Computed values

Within RPBE//rev-vdW-DF2, CH$_3$C(CH$_2$)OH* + O* -> CH$_3$C(CH)OH* + OH* on Ru (0001) (remark: not checked against measurements) is found to have a Δ$_r$E for separately adsorbed species of 0.31 eV. Within r2SCAN+rVV10//rev-vdW-DF2, the reaction Ti(NH3)CpCl3* → Ti(HCl)(NH2)CpCl2* on N/Ti-terminated TiN(100) (remark: this method puts whole depositions too far uphill) is found to have a Δ$_r$E for separately adsorbed species of 1.23 eV. the surface dissociation step CHNCC* + * → CCNC* + H* on Al/Co-terminated CoAl(110) was studied in RPBE//rev-vdW-DF2 (remark: not checked against measurements), where its Δ$_r$E for separately adsorbed species equals -0.15 eV. H loss from SiHBr* to give SiBr* and H* on the Si-terminated (10$\bar{1}$1) facet of hexagonal-phase MoSi$_2$ was studied in optB88-vdW//rev-vdW-DF2 (remark: not checked against measurements), where its Δ$_r$E for separately adsorbed species equals -0.37 eV. the reaction NH3* + Cl* → NH2* + HCl* on Si-terminated ZrSi2(021) (axes c < a < b) was studied in RPBE//rev-vdW-DF2 (remark: not checked against measurements), where its Δ$_r$E for separately adsorbed species equals 0.93 eV. Within r2SCAN+rVV10, the reaction Ru(PhEt)(Et-chd) → Ru(PhEt)* + Et-chd (Ru(PhEt)(Et-chd) = (1-ethyl-1,4-cyclohexadiene)(ethylbenzene)ruthenium) at a full inhibitor layer of butylphosphonic acid (bound by BuPO3H2 + OH* → PC4H10O3* + H2O; 3.4 per nm²) on amorphous SiO$_2$ film surface with an areal OH density of 4.1/nm² (lateral cell area: 1.45 nm²) (remark: not checked against measurements; a spectator ligand has slipped on or left its metal; one patch of a glass that a learned potential made; the slab has a lower form) is found to have an energy of the separated products relative to the separated reactants of 3.47 eV. Within rev-vdW-DF2, RhH(CO)$_4$* + H* -> Rh(CO)$_4$* + H$_2$* on Rh (111) (remark: this method puts whole depositions too far uphill; a bond is so stretched that an adsorbate may be little more than its pieces; a ligand is bound by another atom than usual) is found to have a Δ$_r$E for separately adsorbed species of -0.30 eV. Within PBE0-D3(BJ) on r2SCAN+rVV10 geometries, the reaction Ti-O + H2O → Ti-OH + H-O of one molecule with one Ti-O bond in SrTiO$_3$ with an amorphous structure (attack on Ti in one TiO5 unit, breaking a representative 1.83 Å bond to O with 2 Ti and 2 Sr neighbors at 90°, 94° and 129° to that bond) (remark: the same calculation in r2SCAN+rVV10 missed its lab check on reaction energies; a learned potential made the glass; other bonds change too; the search is unsure in glasses with a metal; the attacked bond doesn't fully break) is found to have an E(product) − E(empty glass) − E(free molecule) of -0.15 eV. Within r2SCAN+rVV10, the reaction MoCl5 → MoCl4* + Cl* at a full inhibitor layer of trimethoxy(propyl)silane (bound by Si(nPr)(OMe)3 → SiC5H13O2* + CH3O*; 1.3 per nm²) on bare TiSi$_2$(001) in the C54 phase (lateral cell area: 1.57 nm²) (remark: not checked against measurements; other bonds change too; the inhibitors move aside, over an unknown barrier; the slab has a lower form) is found to have an energy of the adsorbed products relative to the separated reactants of -5.58 eV. Within optB88-vdW//rev-vdW-DF2, the bond scission of adsorbed CH$_3$NHCH$_2$ that gives CH$_3$NHCH* and H* on copper (111) (remark: not checked against measurements) is found to have a Δ$_r$E for separately adsorbed species of 0.51 eV. The reaction O-[C6H11]* + MoCl5 → O-MoCl4* + [C6H11]Cl at a full inhibitor layer of 3-hexyne (bound by hexyne + H* → C6H11*; 2.7 per nm²), less one molecule per cell, on amorphous TiO$_2$ film surface with an areal OH density of 4.1/nm² (lateral cell area: 1.46 nm²) was studied in HSE06-D3(BJ)//r2SCAN+rVV10 (remark: not checked against measurements; one patch of a glass that a learned potential made), where its energy of the adsorbed products relative to the separated reactants equals -1.82 eV. The reaction OH* + CF3COOH → O2CCF3* + H2O on amorphous HfO$_2$ film surface with an areal OH density of 6.7/nm² (lateral cell area: 1.19 nm²) was studied in HSE06-D3(BJ)//r2SCAN+rVV10 (remark: not checked against measurements; one patch of a glass that a learned potential made), where its energy of the adsorbed products relative to the separated reactants equals -1.56 eV, its energy of the separated products relative to the separated reactants equals -0.88 eV and its byproduct desorption energy, E$_{des}$ equals 0.69 eV.